{"formula": "the gas-phase dissociative electron attachment e⁻ + HNEt2 → CH3CHNHCH2CH3 + H⁻", "case": "parent molecule: diethylamine", "xc": "B2GP-PLYP-D3(BJ)//ωB97X-D3(BJ)", "remark": "not checked against measurements", "thermochemical threshold energy at 0 K [eV]": 3.27}